Formula; Case; Method; Remark; Harmonic wavenumber (intensity-weighted mean) [cm-1]
α-cristobalite SiO2(101) with 4.9 single silanols per nm²; band of the antisymmetric deformation of CH3 bonded to Ga (4 modes per cell) at the reacting site after the step O-SiMe3* + GaMe3 → O-GaMe2* + SiMe4 (earlier: SiMe3(NMe2) binds at O-H and loses NMe2 as HNMe2), 1.6 nm² cell; DFT-PBEsol; "such values missed their lab check in r2SCAN+rVV10; the product may have lower forms"; 1382